Computed values

Co3Si (space group Fm-3m) by r²SCAN+rVV10 -> net magnetic moment μ 1.05 μB/atom
Mg2Ga2Se5 (space group P-3m1, No. 164) by PBEsol+D3(BJ) -> average electron effective mass 0.11 m_e
Fe3CoSn8 (space group P422) by PBEsol (remark: not the ground state; doubtful: the cell isn't fully relaxed) -> electronic density of states near the Fermi level (within about 0.4 eV) 0.721 states/eV per atom, spin polarization around the Fermi energy -34.21 %, maximum phonon frequency at Γ (simulation cell) 231.6 cm^-1, maximum local spin moment 1.644 μ_B, mixing energy relative to FeSn2 and CoSn2 in the I4/mcm structure 15.50 meV per atom
TaMnCoAl (space group F-43m, No. 216), external pressure of 4.5 GPa by r²SCAN -> lowest optical-branch frequency at the BZ center (negative for an imaginary mode) 222.1 cm^-1, κl,avg (300 K) 29.60 W/m·K, κl,avg (300 K, no isotope scattering) 29.60 W/m·K
Sn3GeO4 (space group R3, No. 146) by HSE06 -> maximum phonon frequency at Γ (simulation cell) 496.5 cm^-1, mixing energy relative to SnO and GeO in the P213 structure -4.722 meV per atom
Co3Al (space group Fm-3m, No. 225) by PBEsol -> lowest optical-branch frequency at the BZ center (negative for an imaginary mode) 240.8 cm^-1
BaIrSiO6 (space group P312, No. 149) by LDA -> net magnetic moment μ 0.02 μB/atom
W2CuPt (space group P4/mmm, No. 123) by LDA -> formation enthalpy 0.07 eV/atom
YPO2S (space group P3m1, No. 156) by TASK (remark: doubtful) -> mh* (harmonic average over directions) 1.096 m_e
HgCd3SeTe3 (space group P3m1, No. 156) by B1WC -> computed lowest direct band-gap energy E_dir 0.762 eV
NiAs-type TiS by AM05+SOC -> electronic density of states near the Fermi level (within about 0.2 eV) 0.555 states/eV per atom, ⟨vF⟩ 2.781 10⁵ m/s
Y4GeO8 (space group C2/m, No. 12) by MACE-MPA-0 (machine-learned potential) -> B0 128 GPa